Computed values

CaMgCu2P2 (P-3m1) by MACE-MPA-0 (machine-learned potential) (remark: without LO-TO splitting) -> highest-frequency Γ mode without LO–TO splitting 296 cm-1
calcium iridium gallium oxide Ca$_{2}$IrGaO$_{6}$ (C2/m) by LDA -> magnetic moment 0.00 Bohr magnetons per atom
intermetallic Nb$_{2}$Co$_{2}$In (P4/mbm), uniaxial [100] strain of +3%, laterally clamped by GAM -> density of electronic states g(E) within roughly 0.2 eV on either side of the Fermi level 0.839 states/eV per atom, elastic strain energy 9.923 meV per atom, longitudinal stress in uniaxial tension (+) or compression (−) 7.250 GPa
silver gold indium antimonide AgAu$_{5}$In$_{4}$Sb$_{4}$ (P-1), at 6 GPa by PET-MAD-S 1.6 (machine-learned potential) -> mean atomic volume 22.3 Å3/atom
manganous sulfide (MnS) (P6$_{3}$mc) by SCAN (remark: not the ground state) -> largest atomic spin magnetic moment 4.487 μB; vs measured: ordered moment = 5 μB (wurtzite, for Mn)
intermetallic CrCoPt$_{2}$ (P4/mmm), +4.5% (001) biaxial strain, out-of-plane dimension fixed by GGA-PBEsol (remark: doubtful) -> mean nearest-neighbor separation 2.703 Å, shortest bond length from Pt to its first coordination sphere 2.703 Å, longest Pt bond length in the first coordination shell 2.800 Å
intermetallic Ni$_{2}$Fe$_{3}$Co$_{2}$ (Imm2) by r²SCAN (remark: doubtful: it relaxed to a cell whose proportions differ from the given one's by over 8%) -> formation energy -0.04 eV/atom
Ge$_{5}$SSe$_{3}$Te (R3m) by GGA-PBEsol -> computed minimum direct band gap 0.326 eV